* BaPdPtAl5 [Imm2, No. 44]: r²SCAN bulk modulus 74 GPa
* stannite CZSiS: r²SCAN bulk modulus 88 GPa
* MnPa4O10 [I4/m, No. 87]: r²SCAN bulk modulus 196 GPa
* Mg6PdSn [P4/mmm, No. 123]: r²SCAN bulk modulus 56 GPa